calcium gallium germanide Ca3Ga4Ge4 (space group C2/m, monoclinic) by DFT-r2SCAN => elastic modulus c44 16.0 GPa, elastic modulus c55 27.9 GPa, elastic modulus c66 34.5 GPa, elastic modulus c15 8.1 GPa, elastic modulus c25 -7.7 GPa, elastic modulus c35 2.8 GPa
barium chromium sulfide BaCr4S7 (space group P2_1/c, monoclinic) by DFT-r2SCAN => elastic modulus c11 119 GPa, elastic modulus c12 29.9 GPa, elastic modulus c13 26.4 GPa, elastic modulus c22 118 GPa, elastic modulus c23 42.6 GPa, elastic modulus c33 131 GPa
strontium vanadium nickel arsenide SrVNiAs2 (space group I-4m2, tetragonal) by DFT-r2SCAN => elastic modulus c11 140 GPa, elastic modulus c12 38.9 GPa, elastic modulus c13 51.4 GPa, elastic modulus c33 84.6 GPa, elastic modulus c44 25.0 GPa, elastic modulus c66 46.7 GPa
chromium iron phosphide CrFe3P4 (space group Pm, monoclinic) by DFT-r2SCAN => elastic modulus c11 360 GPa, elastic modulus c12 86.5 GPa, elastic modulus c13 106 GPa, elastic modulus c22 240 GPa, elastic modulus c23 74.8 GPa, elastic modulus c33 344 GPa